First-principles data

We ran DFT (r2SCAN) on a (110)-oriented Ca<sub>8</sub>Ni surface [Fm-3m, no. 225] (nonmagnetic calculation) and found that its surface energy is 0.52 J/m^2.
We ran r2SCAN+rVV10 on a (100)-oriented ZnAs surface [Pbca, no. 61] and found that its surface energy is 0.74 J/m^2.